Computed values

Compound  System  Functional  Remark  Result
antiferroelectric PbZrO₃(011) on top of orthorhombic BeSiN₂(100)  -  r2SCAN+rVV10  -  work of separation 2.05 J m⁻²; minimum interfacial distance 1.64 Å; interface dipole (ID) -0.95 eV
hexagonal LaCu₂(101̄1) on top of tetragonal La₂O₂Te(101)  -  r2SCAN+rVV10  -  minimum interfacial distance 2.36 Å; interface dipole (ID) 1.96 eV
Mg(0001)/N-terminated Ti₃AlN(111) stack  -  r2SCAN+rVV10  -  work of separation 1.97 J m⁻²; adhesion work (no more than twice the surface energy of the metal) 1.33 J m⁻²; wetting angle θ 0 °; interlayer distance at the interface 1.38 Å
InAs0.625Sb0.375/GaSb on GaSb(110)  -  HSE06+SOC  -  CBM of GaSb relative to InAs₀.₆₂₅Sb₀.₃₇₅ 0.683 eV; VBM of InAs₀.₆₂₅Sb₀.₃₇₅ relative to GaSb -0.166 eV; calculated Eg(InAs₀.₆₂₅Sb₀.₃₇₅) 0.076 eV; calculated Eg(GaSb) 0.593 eV
CoSn₂ on top of N-terminated diamond(111)  -  r2SCAN with HSE06 band edges  this method failed its lab check  electron Schottky barrier 1.03 eV; hole Schottky barrier 4.27 eV
hexagonal Hf(101̄1) on top of α-Tl(0001)  -  r2SCAN+rVV10  -  work of separation 2.20 J m⁻²; minimum interfacial distance 3.00 Å; work function difference (Hf minus Tl) 0.26 eV
F-43m ZnTe(100) on P63cm YInO3(10-10)  -  r2SCAN+rVV10  -  work of separation 1.09 J m⁻²; minimum interfacial distance 1.92 Å; interface dipole (ID) 1.34 eV
As in place of Ge or Si at the interface of Ti5Si3(0001) on Si0.5Ge0.5(111)  1.88×10¹⁴ per cm²  r²SCAN  another sort of site lies lower; an idealized interface; this method failed its lab check  electron SBH 0.46 eV; φB,p 0.14 eV
V3B2 on ZnO(0001)  -  r2SCAN with HSE06 band edges  this method failed its lab check  electron Schottky barrier -0.75 eV; hole Schottky barrier 3.25 eV
R3m Sb2TeSe2(0001) on P-3m1 Mg3Sb2(10-11)  -  r2SCAN+rVV10  -  work of separation 0.36 J m⁻²; minimum interfacial distance 3.00 Å
ScRe₂ on top of AlN(101̄0)  -  r²SCAN  -  interfacial energy γ 2.40 J m⁻²
Ta₂Se on top of InGaP₂(001)  -  r2SCAN with HSE06 band edges  this method failed its lab check  electron Schottky barrier 0.56 eV; hole Schottky barrier 1.17 eV